DFT results

Q: What does DFT (PBE) give for Pb4HgSnTe6 (P-3m1)?
A: The formation energy is -0.3 eV/atom.